First-principles data

perovskite CaTiO₃:Na,Nb (2 Na_Ca + 2 Nb_Ti per 8 f.u.), one quasi-random cell, stress-free | r2SCAN+rVV10 (remark: not checked against measurements; the perovskite cell's tilts and polarity may come from its cation order) | energy relative to 0.75 perovskite CaTiO3 + 0.25 perovskite NaNbO3 33.3 meV per formula unit